aminated monoclinic HfO2(001) with 3.8 bridging NH2 and 3.8 bridging OH per nm², band of the bend of NH bonded to two Hf and Mo (the higher in wavenumber of 2 such; one mode per cell) at the reacting site after the step N-H* + MoO2Cl2 → N-MoO2Cl* + HCl, cell covering 1.1 square nanometres; PBEsol (remark: not checked against measurements; the product may have lower forms); integrated IR absorption intensity per cell, polarised along the surface normal: 19 km/mol
aqueous cleavage of the Si-O bond of Si-OH at a corner of the cage Si4O6, whose other corners bear H (a cluster model of SiO2) by water, +3 explicit H2O, pure H2O, associative; ωB97M-V/SMD//B3LYP-D4 (remark: this method missed its lab check); electronic part (gas phase) of the Gibbs activation barrier at 25 °C: -3.3 kJ mol⁻¹; implicit-solvent correction to the activation free energy at 25 °C: -7.4 kJ mol⁻¹; zero-point energy contribution to the Gibbs free energy of activation at 25 °C: 11.2 kJ mol⁻¹; thermal enthalpy contribution to the Gibbs free energy of activation at 25 °C: -3.1 kJ mol⁻¹; entropy term (-TΔS) of the free energy barrier at 25 °C: 51.9 kJ mol⁻¹
alpha-aluminum oxide, Zn_Al–C_O complex, charge -1, spin 1, about C1 symmetry, nucleus: Zn with 4 O at 1.95 to 2.16 Å and 1 C at 2.14 Å, part of the defect, 2.14 Å from the atom with the most spin; HSE06 (remark: the isotropic part lacks core polarization); ⁶⁷Zn principal hyperfine coupling constant (smallest in magnitude): 24.2 MHz; ⁶⁷Zn HFC tensor eigenvalue of intermediate magnitude: 25.5 MHz; ⁶⁷Zn A-tensor principal value (largest by magnitude): 39.9 MHz
β-silicon nitride, H_i–C_N complex, nitrogen site having 3 silicon neighbours, mean distance 1.74 Å, excess of spin-up over spin-down worth 1 μB at charge -1 and 0 μB at charge -2, charge -2 relaxed to a metastable form; r2SCAN (remark: one charge is never the lowest (negative U); the pair isn't bound at some charges; such values missed their lab check); Franck–Condon relaxation energy in charge state -1 after a vertical transition from charge state -2: 1.89 eV; HR factor, q = -1, starting at the q = -2 geometry: 40; effective harmonic phonon energy of the q = -1 potential energy curve in the -1/-2 configuration coordinate diagram: 44 meV; effective harmonic phonon energy of the q = -2 potential energy curve in the -1/-2 configuration coordinate diagram: 51 meV; emission bandwidth at 0 K for hole capture by a center of charge -2: 0.78 eV
amorphous In-Ga-Zn oxide (In:Ga:Zn = 2:1:3), O atom (bonded to 1 In, 1 Ga and 2 Zn; 3.22 Å from the defect) at an O vacancy (charge 0; the missing O was bonded to 2 In and 1 Zn; nearest metals Zn at 1.3 Å, In at 2.1 Å, In at 2.2 Å, Ga at 2.9 Å and Ga at 3.0 Å); LAK on r2SCAN geometries (remark: such values missed their lab check; a learned potential made the glass); ¹⁷O quadrupolar coupling constant C_Q: 2.07 MHz
hydroxylated bixbyite Y2O3(111), with 3.1 bridging OH per nm², etch step *Y + *OH + HF(g) + H2O(g) → *Y-F + H2O(g) + H2O(g) (HF turning OH into H2O, with H2O as the proton's relay), simulation cell with a 1.94 nm² cross-section parallel to the surface; ωB97M-V//r2SCAN+rVV10 (remark: not checked against measurements; a lower path may exist); activation energy from the adsorbed state: 0.39 eV; energy of the TS referenced to the separated reactants: -0.95 eV; reverse reaction barrier with the products still adsorbed: 1.40 eV
the reaction Mo((CH3)3CN)2(N(CH3)2)2* → Mo(CH3C(CH2)(CH3)N)((CH3)3CN)(N(CH3)2)2* + H* on Mo(321) precovered with 7.8 H per nm², 1.67 nm² cell; harmonic transition-state theory on rev-vdW-DF2 (remark: this method missed its lab check on clean surfaces' barriers; may be too fast, as any rise to the separated fragments isn't counted); log10 kf(200 °C) in s⁻¹: 7.8; log10 kf(300 °C) in s⁻¹: 8.6; log10 kf(400 °C) in s⁻¹: 9.2; decadic logarithm of the reactive sticking coefficient at 300 °C in the absence of blocking by the layer: 0.0
non-crystalline In–Ga–Zn oxide with [In]:[Ga]:[Zn] = 10:1:1, In atom (bonded to 5 O at 2.02 to 2.17 Å), quenched, defect-free, sample ID 5; r2SCAN with semicore states (remark: such values missed their lab check, which had only other elements; a learned potential made the glass); QCC C_Q for In-115: -261 MHz
gaseous RhI2, name: rhodium diiodide; binary-encounter-Bethe (BEB) theory on G0W0 levels//ωB97X-D3(BJ) (remark: not checked against measurements; a ground state's spin is unsure); k_ion (Maxwellian electrons, kBT = 2 eV): 9.2e-16 m³/s; k_ion (Maxwellian electrons, kBT = 3 eV): 6.5e-15 m³/s; k_ion (Maxwellian electrons, kBT = 5 eV): 3.6e-14 m³/s; k_ion (Maxwellian electrons, kBT = 10 eV): 1.5e-13 m³/s
first transition state in the aqueous cleavage of the Si-Si bond of SiF3-SiF3 (a cluster model of silicon) by OH⁻, 3 further explicit waters, etchant at 1 mol/L, associative path; at this point: Si-O forms and H transfer; ωB97M-V/SMD//B3LYP-D4; Si-Si Wiberg bond order (bond to the leaving group): 0.83; IAO partial charge of the central Si: 1.64 e; IAO atomic charge on the departing Si atom: 1.63 e; WBI of the forming Si–O bond: 0.08
amorphous Ga-Zn oxide (Ga:Zn = 5:1), O atom (neighbours Ga at 1.86 Å (which has 4 O), Ga at 1.91 Å (4 O), Ga at 2.06 Å (5 O); 1.6 Å from the defect) at an O vacancy (charge +2; the missing O was bonded to 2 Ga and 1 Zn; nearest metals Ga at 2.0 Å, Ga at 2.1 Å, Zn at 2.5 Å, Ga at 3.6 Å and Zn at 3.7 Å), 1 eV broadening, energy scale calibrated to ZnO's measured peak; r2SCAN with half a core hole (remark: such values missed their lab check; a learned potential made the glass); E_onset (O K-edge, σ = 0.25 Mb): 532.57 eV; E_centroid (O K-edge XAS, 528–548 eV): 538.92 eV; energy position of peak 1 of 4 in the O K-edge X-ray absorption near-edge structure: 534.8 eV; hν at the 2nd of 4 O K-edge absorption maxima: 538.8 eV; energy of the 3rd of 4 peaks in the O K-edge XAS spectrum: 540.4 eV; O K-edge XAS peak position (4th of 4 peaks): 545.5 eV
hexagonal titanium (Ti) (space group P6_3/mmc), S_i, most favorable position, S 6-fold coordinated by Ti, with respect to S in gaseous S2; PBEsol on rescaled r2SCAN geometries (remark: not checked against measurements); solution energy without ZPE correction: -2.75 eV; energy of solution corrected for zero-point vibrations using r2SCAN frequencies: -2.70 eV